Calculated properties

Task: estimate the r2SCAN+DMFT at 600 K with a fixed double counting, paramagnetic result for Co3Ni2 (R-3m) (double counting: fixed, kelvin: 600).
Answer: paramagnet's gap by DMFT 0.0 eV, paramagnet's largest lasting local moment along one axis by DMFT 0.58 μB and largest instantaneous local moment along one axis by DMFT 1.55 μB

Q: What does r2SCAN+DMFT at 600 K with a fixed double counting, paramagnetic give for full-Heusler Co2GeTi (double counting: fixed, kelvin: 600)?
A: The paramagnet's gap by DMFT is 0.0 eV.

Task: estimate the r2SCAN+DMFT at 600 K with a fixed double counting, paramagnetic result for antiperovskite Mn3SnN (Pm-3m) (double counting: fixed, kelvin: 600).
Answer: paramagnet's gap by DMFT 0.0 eV and largest instantaneous local moment along one axis by DMFT 3.33 μB

Q: What does r2SCAN+DMFT at 600 K with a fixed double counting, paramagnetic give for FeGa4Al (I4/mcm) (double counting: fixed, kelvin: 600)?
A: The paramagnet's gap by DMFT is 0.0 eV, the mass enhancement by DMFT is 1.50 and the paramagnet's largest lasting local moment along one axis by DMFT is 0.58 μB.

Q: What does r2SCAN+DMFT at 600 K with J = 0.95 eV and a fixed double counting, paramagnetic give for cubic GeMn2V (Fm-3m, cubic) (j: 0.95, double counting: fixed, kelvin: 600)?
A: The paramagnet's gap by DMFT is 0.0 eV and the largest instantaneous local moment along one axis by DMFT is 2.57 μB.

Q: What does r2SCAN+DMFT at 600 K with a fixed double counting, paramagnetic give for orthorhombic Co5GaMn6 (Cmmm, orthorhombic) (double counting: fixed, kelvin: 600)?
A: The paramagnet's gap by DMFT is 0.0 eV, the paramagnet's largest lasting local moment along one axis by DMFT is 3.26 μB and the largest instantaneous local moment along one axis by DMFT is 3.49 μB.

Measurements on Ni5Zr (AuBe5 type, F-43m) find a band gap of 0 eV (a metal, no gap).
Task: estimate the r2SCAN+DMFT at 600 K with a fixed double counting, paramagnetic result for C15b Ni5Zr (double counting: fixed, kelvin: 600).
Answer: paramagnet's gap by DMFT 0.0 eV

Q: What does r2SCAN+DMFT at 600 K with a fixed double counting, paramagnetic give for TaFeB (P-62m) (double counting: fixed, kelvin: 600)?
A: The paramagnet's gap by DMFT is 0.0 eV.

Task: estimate the r2SCAN+DMFT at 600 K with a fixed double counting, paramagnetic result for Fe3Pt4Ag (P4/mmm) (double counting: fixed, kelvin: 600).
Answer: paramagnet's gap by DMFT 0.0 eV